DFT results

Within DFT-LDA, CsRb3TlBr5 (#1) (remark: doubtful: it includes the strain energy of another functional's geometry) is found to have a heat of formation of -1.8 eV/atom.

Within r2SCAN meta-GGA, Ca2LaNbO6 (#146) is found to have a heat of formation of -3.3 eV/atom.

Within vdW-DF-cx, Lu2MoO6 (#121) (remark: doubtful: it includes the strain energy of another functional's geometry) is found to have a heat of formation of -3.1 eV/atom.

Within mBEEF, LaRu2SiP (I4mm) is found to have a heat of formation of -1.0 eV/atom.

Within HSE06 hybrid DFT, HfTiOS (#164) (remark: doubtful: it includes the strain energy of another functional's geometry) is found to have a heat of formation of -1.8 eV/atom.

SrNa6F8 (R-3) was studied in r²SCAN+D3(BJ) (remark: doubtful: it includes the strain energy of another functional's geometry), where its heat of formation equals -3.1 eV/atom.

Within rMS-RPBEl, NbPt2 (#139) is found to have a heat of formation of -0.7 eV/atom.

Within HSE06 hybrid DFT, Ba3ZnCdSb4 (#8) is found to have a heat of formation of -0.9 eV/atom.